Calculated properties

Within BEEF-vdW on rev-vdW-DF2 geometries, an ordered monolayer of the thiol C12H26S (R-SH → RS* + ½ H2, R = dodecyl) on bare (111)-oriented copper surface (coverage 3.64 molecules nm⁻², 1 per surface cell) (remark: not checked against measurements; without the metal adatoms that real thiolates bind) is found to have a reaction energy per molecule (from the uncoated surface and the gas, negative if favourable) of -1.34 eV.